With PBEsol, we obtain for SrNi<sub>2</sub>Ge<sub>2</sub>(101) in I4/mmm, tetragonal (7.7 Å thick film) a surface energy of 1.14 J/m2. With PBEsol, we obtain for the (0001) surface of A-type Lu2O3 in P-3m1 (5.7 Å film) a surface energy of 0.87 J/m2. Calculations on Pt<sub>2</sub>AuAg(010) in C2/m, monoclinic (8.4 Å thick film) with EAM (force field) yield a surface energy of 1.72 J/m2. Calculations on KNaAl<sub>2</sub>Te<sub>4</sub> in I422, tetragonal with r²SCAN yield a mean atomic volume of 31.2 Å³ per atom. Calculations on ZnSiN<sub>2</sub>(11-20) in R3m, rhombohedral (7.7 Å thick film) with PBE yield a surface energy of 0.99 J/m2. With PET-OMat-S (machine-learned potential), we obtain for Sb in Fm-3m, cubic an elastic constant C<sub>11</sub> of 46.63 GPa, an elastic constant C<sub>12</sub> of 61.46 GPa and an elastic constant C<sub>44</sub> of 4.58 GPa. With rVV10, we obtain for the neutral tellurium vacancy (VTe) (site 4 of 5) in AuSb<sub>2</sub>GaTe<sub>5</sub> in P3m1, trigonal (relative to the pure elements, supercell of 36 atoms) a defect formation energy of 1.25 eV. With SevenNet-l3i5 (machine-learned potential), we obtain for the (100) surface of Ga2PSb in Pmn21 (6.2 Å film) a surface energy of 0.46 J/m2. With PBE, we obtain for the neutral bromine vacancy (VBr) in K<sub>5</sub>Cl<sub>3</sub>Br<sub>2</sub> in C2/m, monoclinic (cell size N<sub>atoms</sub> = 30) a M<sub>tot</sub> per cell of 1.001 Bohr magnetons and a largest local spin magnetic moment μ<sub>spin</sub> of 0.010 Bohr magnetons. Calculations on a thin (001)-oriented layer of SrO (approx. thickness 13 Å, Mn instead of the outermost Sr) with PBEsol yield an average nearest-neighbor distance ⟨d<sub>NN</sub>⟩ of 2.268 Å, a vertical distance between the top and bottom atoms of 9.811 Å and a shortest interatomic distance between a substituted site and the remainder of the film of 2.083 Å. With PBE+D3(BJ), we obtain for the neutral sulfur vacancy (VS) (next to 3 Ti) in TiSnS<sub>4</sub> in P-3m1, trigonal (24-atom simulation cell, -1.2% equibiaxial strain parallel to (0001)) (remark: doubtful: the moment doesn't fit the electron count, so bands are partly filled on this k-mesh) a M<sub>tot</sub> per cell of 1.877 Bohr magnetons and a largest local spin magnetic moment μ<sub>spin</sub> of 0.472 Bohr magnetons. With PBEsol, we obtain for Te substituting for Br in CsCl-type CsBr in Pm-3m (1 in 16) a unit cell dimension a of 4.267 Å, an average nearest-neighbor distance at the 8-coordinate dopant site of 3.775 Å and a relative change in mean atomic volume of 1.485 %. With PBE+D3(BJ), we obtain for a freestanding sheet of Al<sub>2</sub>SeS in P6<sub>3</sub>mc, hexagonal (1L) (remark: doubtful) an ionization energy of 6.01 eV. Calculations on CoNiIrSi<sub>6</sub> in Imm2, orthorhombic with PBEsol yield a mean atomic volume of 13.5 Å³ per atom. With r²SCAN, we obtain for CsTlCl3 in Fm-3m a formation energy per atom of -1.55 eV per atom. With r2SCAN+rVV10, we obtain for the neutral cobalt vacancy (VCo) in Co<sub>2</sub>NiSi<sub>6</sub> in C2/m, monoclinic (cell size N<sub>atoms</sub> = 36) a density of states within about 0.4 eV of the Fermi energy of 0.201 states/eV per atom.